First-principles data

compound; symmetry; case; method; remark; result
Ba6Ni5O15; R32; Y_Ba (8-fold site), substitution level 1/6; PBEsol; -; computed energy separation between the highest filled and lowest empty states 0.051 eV
V4W5; I4/mmm; Ti_V, doped with 8.33% titanium; r2SCAN; doubtful; electronic density of states near the Fermi level (within about 0.4 eV) 0.850 states/eV per atom